{"compound": "regular C-C bond with added F near the interface of SiO2 on the polar faces of 4H-SiC (model 4)", "system": "distance from interface 1 1.1 Å, within 4H-SiC, (0001) Si-face in contact with SiO2", "method": "r²SCAN", "remark": "one site in one model; the passivant doesn't stay bonded at the defect; the defect moves or rebonds away from this site; the same calculation in HSE06 missed its lab check", "+1/-1 trap level above the valence band edge of 4H-SiC [eV]": 0.76}